DFT results

We ran r²SCAN+rVV10 on the removal of one surface atom as CCl4(g) on initially bare 4H-SiC(11-20) after adsorption of 14.9 HCl per nm² (periodic surface cell, 1.07 nm² in area) (remark: not checked against measurements; a rebuilt layer, which a real surface needn't reach; an upper bound) and found that its removal energy (at the easiest site found, with any ligands taken from the surface) is 8.44 eV.

When the removal of one surface atom as GeBr(g) on Ge(110):H, one H on each top Ge atom, after substituting Br for 0.7 H per nm² (periodic surface cell, 1.36 nm² in area) is calculated with r²SCAN+rVV10 (remark: not checked against measurements; an upper bound), the removal energy (at the easiest site found, with any ligands taken from the surface) is 4.67 eV.

We ran r²SCAN+rVV10 on the removal of one surface atom as RhI3(g) on I-covered Rh(111) at a coverage of 4.0 I atoms/nm², starting from the clean surface (periodic surface cell, 0.75 nm² in area) (remark: not checked against measurements; an upper bound; its electronic state is in doubt; r2SCAN+rVV10's magnetism here may be an artefact) and found that its removal energy (at the easiest site found, with any ligands taken from the surface) is 9.82 eV.